formula; symmetry; system; method; remark; result
Ag1 Fr1 Li2 S2; C2/m, No. 12; -; PBE0; doubtful: it includes the strain energy of another functional's geometry; mixing energy relative to FrLi₃S₂ and FrAg₃S₂ in the P3̄m1 structure -19.53 meV atom⁻¹
ordered In₀.₁₂₅Ga₀.₂₅Al₀.₆₂₅P; Pm, No. 6; Zn on the Al site (site 3 of 5), sublattice concentration 1/10; HLE16; -; "computed maximum bandgap in the neighbourhood of the Fermi energy 2.301 eV; computed E_LUMO − E_HOMO 0.000 eV"
C1 Nb1 Ti1; R3m, No. 160; -; DFT-PBEsol; -; ΔEf -0.61 eV atom⁻¹
Ag2 In9 Sr3; C2/m, No. 12; neutral In-on-Sr antisite defect (17-fold site), 28-atom host supercell; EV93; -; DOS within ~0.4 eV of EF 0.328 states/eV per atom
Sc4CN; P2/m; neutral N interstitial, 24-atom cell; HISS; -; DOS within ~0.4 eV of EF 0.475 states/eV per atom
Au5 Ga1 Sr1; I4̄m2, No. 119; (100) facet, film thickness 10.7 Å; DFT (LDA); doubtful: it includes the strain energy of another functional's geometry; γ_surf 1.11 J/m^2
Br6 Ca2 Pb1; P3̄1m, No. 162; -; r2SCAN+rVV10; -; hole effective mass (harmonic mean over directions) 0.701 m_e
SrNi2P2; I4/mmm; (100) surface, 7.8 Å film; DFT-HSE06; -; work function 3.51 eV
Ca2Pt3Sn; R-3m; Pd substituting for Pt, 1 in 12; DFT-PBEsol; -; DOS within ~0.4 eV of EF 0.441 states/eV per atom
Au1 Bi1 Sr2; P4/mmm, No. 123; neutral vacancy on the Sr sublattice, pure-element reservoirs, 32-atom supercell; DFT-PBEsol; -; formation energy E_f 2.30 eV
Al1 Ga1 S3; Pnma, No. 62; (010) facet, film thickness 7.1 Å; DFT-HSE06; -; ionization energy 7.40 eV
Nb5 W4; I4/mmm, No. 139; Hf on the Nb site (8-fold site), sublattice concentration 1/15; MS0; -; DOS within ~0.4 eV of EF 0.832 states/eV per atom